Formula	Case	Functional	Remark	Result
Al at the coincidence interface of Cu(111) with bcc Ta(110)	one solute atom per 0.78 nm², matched at 14:10 surface cells, rotated by 10.2°, Ta strained by 3.1% and -2.7%	r²SCAN	not checked against measurements; an idealized interface, with no sites tried inside the Ta; the conductor would break within itself first	ΔE_seg^s, bulk Cu substitutional site → Cu fracture surface (negative if segregation is favored) -0.15 eV
Ta at the Σ9 (221)[1-10] symmetric tilt grain boundary in fcc Cu	one solute atom per 0.77 nm²	r²SCAN	not checked against measurements	surface binding energy of the solute relative to a substitutional site in bulk Cu, negative for binding, for the site inherited from the cleaved boundary 0.52 eV
interfacial Mg in the Cu(111)/Ta-TaN(0001) coincidence interface (Ta-terminated TaN, WC structure type)	one solute atom per 0.66 nm², matched at 4:3 surface cells, rotated by 30°, TaN strained by -0.6% and -0.6%	r²SCAN	not checked against measurements; an idealized interface, with no sites tried inside the TaN; the host has moments that may be an artifact; the conductor would break within itself first	free-surface segregation energy of a solute from a substitutional site in bulk Cu to the TaN fracture surface (negative if bound) -0.73 eV
V at the Cu(111)/β-Si3N4(0001) coincidence interface	one solute atom per 0.50 nm², matched at 9:1 surface cells, rotated by 0°, Si3N4 strained by -0.3% and -0.3%	r²SCAN	not checked against measurements; an idealized interface, with no sites tried inside the Si3N4; the fracture surfaces are metastable; the conductor would break within itself first; includes a transfer of charge that parted faces wouldn't have	free-surface segregation energy of a solute from a substitutional site in bulk Cu to the Si3N4 fracture surface (negative if bound) -1.61 eV
S at the coincidence heterointerface formed by Ta-terminated trigonal Ta2N(0001) and Cu(111)	one solute atom per 0.72 nm², matched at 13:9 surface cells, rotated by 13.9°, Ta2N strained by -1.2% and -1.2%	r²SCAN	not checked against measurements; an idealized interface, with no sites tried inside the Ta2N; the conductor would break within itself first	ΔE_seg^s, bulk Cu substitutional site → Cu fracture surface (negative if segregation is favored) -2.22 eV
ruthenium at the coincidence-lattice interface between the (001) faces of Cu and TiN	one solute atom per 0.83 nm², matched at 13:9 surface cells, rotated by 33.7°, TiN strained by 1.5% and 1.5%	r²SCAN	not checked against measurements; an idealized interface, with no sites tried inside the TiN	free-surface segregation energy of a solute from a substitutional site in bulk Cu to the TiN fracture surface (negative if bound) 1.88 eV
Ga at the coincidence interface of Cu(111) with Ru(0001)	one solute atom per 0.72 nm², matched at 13:12 surface cells, rotated by 16.1°, Ru strained by -2.7% and -2.7%	r²SCAN	not checked against measurements; an idealized interface, with no sites tried inside the Ru; the conductor would break within itself first	FS segregation energy on the Ru side of the fracture (reference: substitutional solute in bulk Cu, negative = bound) -0.18 eV
interfacial Cl at coincident Cu(111)/w-AlN(000-1) (N-terminated)	one solute atom per 0.72 nm², matched at 13:9 surface cells, rotated by 13.9°, AlN strained by -2.2% and -2.2%	r²SCAN	not checked against measurements; an idealized interface, with no sites tried inside the AlN; the fracture surfaces are metastable; the conductor would break within itself first; includes a transfer of charge that parted faces wouldn't have	free-surface segregation energy of a solute from a substitutional site in bulk Cu to the AlN fracture surface (negative if bound) -3.02 eV